{"formula": "RhIrCu", "sg": "P4/nmm", "xc": "r2SCAN", "Im ε_inter at ħω = 0.5 eV": 132, "Im ε_inter at ħω = 0.75 eV": 96, "Im ε_inter at ħω = 1 eV": 83, "Im ε_inter at ħω = 1.25 eV": 59, "Im ε_inter at ħω = 1.5 eV": 46, "Im ε_inter at ħω = 2 eV": 30}
{"formula": "LaIr2O6", "sg": "P-31m", "xc": "r2SCAN", "O quadrupolar coupling magnitude [MHz]": 3.90, "highest O NQR frequency [MHz]": 1.05}
{"formula": "Y3Ag4Zn2", "sg": "Amm2", "xc": "r2SCAN", "Im ε_inter at ħω = 0.5 eV": 93, "Im ε_inter at ħω = 0.75 eV": 49, "Im ε_inter at ħω = 1 eV": 30, "Im ε_inter at ħω = 1.25 eV": 17, "Im ε_inter at ħω = 1.5 eV": 13, "Im ε_inter at ħω = 2 eV": 18}
{"formula": "Sr4Sb2S", "sg": "Cmce", "xc": "r²SCAN + SOC", "r2SCAN band gap with spin-orbit coupling [eV]": 1.28}
{"formula": "Sr2Pt2Au", "sg": "Immm", "xc": "r2SCAN", "⟨V_Bader⟩(Sr) [Å3]": 18.6, "⟨V_Bader⟩(Pt) [Å3]": 27.2, "⟨V_Bader⟩(Au) [Å3]": 27.4}
{"formula": "C14H24Cl12MnN8Nb6", "sg": "Fm-3m", "xc": "r²SCAN+rVV10 shifted to the HSE06 gap", "long-wavelength refractive index": 2.16, "ε∞": 4.65, "index of refraction at 589 nm": 1.87, "direct absorption onset at α = 1 μm⁻¹ [eV]": 1.95, "calculated offset of the absorption onset above the band gap [eV]": 0.34, "direct absorption onset at α = 10 μm⁻¹ [eV]": 1.99}
{"formula": "TiMn6Al5", "sg": "Immm", "xc": "r2SCAN", "Vzz at the Ti nucleus [×10²¹ V/m²]": 0.23, "η of the EFG at Ti": 0.24, "Ti quadrupolar coupling magnitude [MHz]": 1.37, "highest Ti NQR frequency [MHz]": 0.292}
{"formula": "Na5CuO2(OH)2", "sg": "Pnma", "xc": "r2SCAN", "effective mass of electrons [m_0]": 0.86}
{"formula": "AgPdCrO4", "sg": "Imma", "xc": "r²SCAN+U", "hole mass along the b-axis [m_0]": 4.4, "c-axis hole mass mh,c [m_0]": 4.6, "effective hole mass parallel to a [m_0]": 11}
{"formula": "AgPuRuO6", "sg": "C2/c", "xc": "r2SCAN", "Ag-site μ_spin magnitude (incl. SOC) [μB]": 0.17, "Pu-site μ_spin magnitude (incl. SOC) [μB]": 2.36, "Ru-site μ_spin magnitude (incl. SOC) [μB]": 1.11}
{"formula": "Ca3Au2Zn2As4", "sg": "P-3m1", "xc": "r2SCAN", "g(EF) [per eV per atom]": 0.030}
{"formula": "ScMg2Ga3", "sg": "P4/mmm", "xc": "r2SCAN", "reflection dip wavelength λ_dip [nm]": 470, "dip reflectance [%]": 64}